triclinic Tc2As3 (P-1, no. 2) by DFT (r2SCAN) -> ρλ figure of merit along the worst transport axis 117 ×10⁻¹⁶ Ω m²
tetragonal Zn3Ir4Si (I4/mmm, no. 139) by DFT (r2SCAN) -> elastic stiffness constant C11 410 GPa, elastic stiffness constant C12 168 GPa, elastic stiffness constant C13 184 GPa, elastic stiffness constant C33 357 GPa, elastic stiffness constant C44 116 GPa, elastic stiffness constant C66 104 GPa
Am2(CO3)2(C2O4)·2H2O (Amm2) by DFT (r2SCAN) -> E above hull 0.0 meV atom⁻¹, cohesion energy 5.33 eV atom⁻¹, theoretical density 3.99 g/cm^3, E_form (SOC) -1.773 eV atom⁻¹
trigonal PtIrRh (P3m1, no. 156) by DFT (r2SCAN) -> average Rh Bader charge 0.13 e, average Ir Bader charge 0.01 e, average Pt Bader charge -0.14 e
orthorhombic AuCeBaSe3 (Cmcm, no. 63) by r2SCAN+rVV10 shifted to the HSE06 gap -> n (E ∥ a, λ = 589 nm) 2.68, refractive index along the b axis at 589 nm 2.61, refractive index along the c axis at 589 nm 2.68
orthorhombic Ti3SiC (Cmcm, no. 63) by DFT (r2SCAN) -> bulk modulus B0 174 GPa
tetragonal PdY2 (I4/mmm, no. 139) by DFT (r2SCAN) -> Vzz(Y) 3.20 ×10²¹ V/m², asymmetry parameter of the electric field gradient at Y 0.00, Vzz(Pd) -1.70 ×10²¹ V/m², asymmetry parameter of the electric field gradient at Pd 0.00, magnitude of the Pd quadrupole coupling constant 27.2 MHz, frequency of the uppermost Pd NQR line 8.15 MHz
La3NiRh (C2/m) by DFT (r2SCAN) -> shortest Ni–Ni bond length 2.58 Å, minimum lanthanum–nickel bond distance d_min 2.83 Å, minimum lanthanum–rhodium bond distance d_min 2.84 Å